Calculated properties

At the HSE06 level, Zn₂InSbO₆ [R3] shows a calculated least direct gap of 3.15 eV, a calculated band gap with spin-orbit coupling of 3.14 eV, a density of 6.80 g/cm³ and an energy above competing phases of 23 meV/atom.

At the HSE06 level, PtSe [P4₂/mmc] shows a calculated least direct gap of 1.26 eV and a calculated band gap with spin-orbit coupling of 1.07 eV.

According to HSE06, SrIr₂P₂ [P3₂21] has a calculated least direct gap of 0.62 eV.

At the r2SCAN+U level, PbCuAsO₄ [P1̄] shows a calculated least direct gap of 2.73 eV.